zinc in place of an titanium atom in amorphous TiN, unweighted average over sites by r²SCAN (remark: not checked against measurements; a learned potential made the glass; some hops differ from the host atom's; sites were chosen for an easy hop of the host's atom) → dopant–vacancy pair binding energy, adjacent Ti vacancy, positive if attractive 0.09 eV